alpha-gallium(III) nitride, Sn_Ga–V_N pair, charge +1, spin 1/2, about C1 symmetry, nucleus: Ga with 3 N at 1.90 to 1.93 Å, 3.24 Å from the atom with the most spin
functional: PBEsol on HSE06 geometries
remark: the isotropic part lacks core polarization
isotropic hf interaction constant a of ⁶⁹Ga: 394 MHz
b(⁶⁹Ga) (axial hf term, A∥ = a + 2b): 25.6 MHz